| compound | symmetry | case | functional | remark | result |
|---|---|---|---|---|---|
| monoclinic HfO2(001)/amorphous SiO2 stack | - | O atom (bonded to 2 Si at 1.60 to 1.64 Å with an angle of 133°; 5.9 Å from the defect's centre; 2.5 Å into the amorphous SiO2 from the interface) at an O vacancy (charge 0; 3.4 Å into the amorphous SiO2 from the interface) in a stack | r²SCAN ΔSCF on HSE06 geometries | atoms' shifts narrowly missed their lab check; one small model of the interface | core-level O 1s binding-energy shift (relative to the same atom without the defect) 0.00 eV |
| single Nb adatom on monolayer WS2 | - | - | rev-vdW-DF2 | the same calculation in r2SCAN+rVV10 missed its lab check on metal adatoms; a closer site of lower spin may have been missed; the adatom is metastable, as it's lower once it enters or rearranges the surface | adsorption energy from the free atom (negative if bound) -2.414 eV |
| the reaction SiH3N(CH3)2* → SiH2N(CH3)2* + H* on Si-terminated tetragonal MoSi2(112) precovered with 5.6 I per nm² | - | 1.24 nm² cell | rev-vdW-DF2 | the surface itself rearranges; the layer rearranges into a higher form than its reference, and a lower one may exist; the search may have missed a lower arrangement of the layer | Si-H distance in the transition state (breaking bond) 1.62 Å; magnitude of the transition state's imaginary frequency (rigid slab) 114 cm-1; net Bader charge on the adsorbate in the transition state -0.17 e; zero-point correction to the forward barrier -0.05 eV |
| short-circuited Ir(110)/ZrO2(001)/Ir(110) capacitor with a polar Pca2_1 film | - | 8 cation planes thick, fcc Ir strained to fit the film, abrupt single-domain model, polarization counted from cubic fluorite, polarized from bottom to top, with one O moved from the film's outermost layer into the electrode at the bottom interface, one per 80 Å², neutral cell, planes counted from the interface that the polarization points away from | r²SCAN+rVV10 | not checked against measurements | defect-induced band shift relative to the Fermi level in cation plane 1 0.00 eV; defect-induced band shift relative to the Fermi level in cation plane 2 -0.05 eV; defect-induced band shift relative to the Fermi level in cation plane 3 -0.03 eV; defect-induced band shift relative to the Fermi level in cation plane 4 -0.02 eV; defect-induced band shift relative to the Fermi level in cation plane 5 -0.02 eV; defect-induced band shift relative to the Fermi level in cation plane 6 -0.01 eV |
| the aqueous oxidation of the Si-Ge bond of Si(OH)-Ge at a corner of a ten-atom cage cut from silicon and capped with H, as on a (111) face, with Si elsewhere (a cluster model of SiGe) by H2O2 | - | 3 further explicit waters, etchant at 1 mol/L, multistep oxidation | ωB97M-V/SMD//B3LYP-D4 | this method missed its lab check; the change with temperature is unreliable; ωB97M-V's barriers for Ge and SiGe are far above those from measured etch rates | Gibbs energy barrier at 80 °C (largest rise from the reactants or any minimum reached first) 103.2 kJ/mol; log10 of the Eyring rate per bond in s⁻¹ (80 °C, 1 mol/L of etchant) -2.4 |
| Si-Ge bond oxidation in an aqueous medium with HO2⁻ as the oxidant (SiGe represented by a SiH2(GeH3)-GeH3 cluster) | - | 1 further explicit water, etchant at 1 mol/L, multistep oxidation | ωB97M-V/C-PCM//B3LYP-D4 | this method missed its lab check; with so few waters the barrier may be far off; ωB97M-V's barriers for Ge and SiGe are far above those from measured etch rates | Gibbs energy barrier at 25 °C (largest rise from the reactants or any minimum reached first) 36.5 kJ/mol; log10 of the Eyring rate per bond in s⁻¹ (25 °C, 1 mol/L of etchant) 6.4 |
| bare WC(0001), ending in W | - | ordered monolayer of the carboxylic acid C7H6O2 (R-COOH → RCOO* + ½ H2, R = phenyl), 4.55 molecules per nm², 2 per cell | rev-vdW-DF2 | this kind of calculation missed its lab check | monolayer thickness (from the uncoated surface's top atom to the molecules', not counting H) 6.9 Å |
| intermetallic IrAl | #221 | antimony replacing iridium (Sb_Ir) | RPBE on r²SCAN geometries | not checked against measurements; may not be converged with the cell's size | solution energy (against bulk Sb and bulk Ir) 5.02 eV |